## AlN(10-10) surface with each top-layer Al capped by one NH2 and each top-layer N by one H, band of the N-H stretch of hydrogen-bonded NH bonded to Al and Hf (one mode per cell) at the reacting site after the step N-H* + HfCl4 → N-HfCl3* + HCl, cell area 0.9 nm²
r2SCAN+rVV10 results
remark: not checked against measurements; noisy force constants; the product may have lower forms
surface-normal component of the infrared intensity per cell: 13 km/mol

## Si (001) (2×1 phase, H-capped elsewhere), band of the symmetric Ge-H stretch of GeH3 bonded to Si (one mode per cell) at the reacting site after the step Ge2H6(g) → GeH3* + GeH3* (at neighbouring atoms of two dimers in one row (bare Si and bare Ge)), cell area 2.4 nm²
DFT-PBEsol results
remark: not checked against measurements; the product may have lower forms; rough, from few k-points
IR intensity per cell summed over both in-plane directions: 79 km/mol

## amorphous SiO2 with 4.1 OH per nm², band of the umbrella of CH3 bonded to O (mixed with the scissor of CH2 bonded to two C; 3 modes per cell) at the reacting site after the step O-H* + Si(nPr)(OMe)3 → O-Si(nPr)(OMe)2* + MeOH, 1.5 nm² cell
DFT-PBEsol results
remark: not checked against measurements; one small patch, and a learned potential made the glass; the product may have lower forms; rough, from few k-points
IR intensity per cell summed over both in-plane directions: 6.2 km/mol

## β-Si3N4(0001) with 6.0 NH2 and 6.0 NH per nm², band of the rock of CH3 bonded to N (the 2nd highest in wavenumber of 3 such; 2 modes per cell) at the reacting site after the step N-H* + SiMe2(NMe2)2 → N-SiMe(NMe2)2* + CH4, 1.5 nm² cell
DFT-PBEsol results
remark: not checked against measurements; the product may have lower forms
surface-normal component of the infrared intensity per cell: 1.2 km/mol

## bare Ru(0001), band of the in-plane vibration of H bonded to three Ru (the lower in wavenumber of 2 such; one mode per cell) at the reacting site after the step EtSH → SEt* + H* (EtSH dissociates at a bond to H), 1.0 nm² cell
rev-vdW-DF2 results
remark: not checked against measurements; the product may have lower forms
surface-normal component of the infrared intensity per cell: 0.1 km/mol

## Ge(100)-(2×1) with 0.5 ML OH and 0.5 ML H (one of each on every dimer, OH all on one side of the row), band of the antisymmetric Hf-N stretch of N bonded to two C and Hf (mixed with the rock of CH3 bonded to N; skeletal bend at N bonded to two C and Hf; one mode per cell) at the reacting site after the step O-H* + Hf(NEtMe)4 → O-Hf(NEtMe)3* + HNEtMe, cell area 1.3 nm²
DFT-PBEsol results
remark: not checked against measurements; the product may have lower forms; rough, from few k-points
IR intensity per cell summed over both in-plane directions: 25 km/mol

## hydroxylated wurtzite ZnO(0001) slab carrying 5.6 bridging OH groups per square nanometer, band of the bend of OH bonded to Mo and Zn (the higher in wavenumber of 2 such; one mode per cell) at the reacting site after the step O-H* + MoO2Cl2 → O-MoO2Cl* + HCl, cell area 1.1 nm²
rev-vdW-DF2 results
remark: not checked against measurements; the slab has an unscreened polarization field; the product may have lower forms
surface-normal component of the infrared intensity per cell: 13 km/mol

## hydroxylated monoclinic HfO2(-111), with 2.3 terminal OH and 2.3 bridging OH per nm², band of the O-H stretch of OH bonded to Hf (3 modes per cell), 1.3 nm² cell
DFT-PBEsol results
remark: not checked against measurements; rough, from few k-points
IR intensity per cell summed over both in-plane directions: 31 km/mol

## hydroxylated α-Al2O3(0001) slab bearing 15.3 bridging OH per square nanometer of surface, band of the bend of OH bonded to two Al and Hf (the higher in wavenumber of 2 such; 2 modes per cell) at the reacting site before the step O-H* + O-HfCl3* → (O)2HfCl2* + HCl (earlier: HfCl4 binds at O-H and loses Cl as HCl), cell area 1.4 nm²
rev-vdW-DF2 results
remark: not checked against measurements
surface-normal component of the infrared intensity per cell: 100 km/mol

## H-covered In0.5Ga0.5P(001)-2×2, band of the wag of PH2 bonded to P (one mode per cell) at the reacting site after the step PH3(g) + H* → PH2* + H2(g) (at a surface P atom; with one H on each dimer), 1.3 nm² cell
r2SCAN+rVV10 results
remark: not checked against measurements; the product may have lower forms
surface-normal component of the infrared intensity per cell: 1.1 km/mol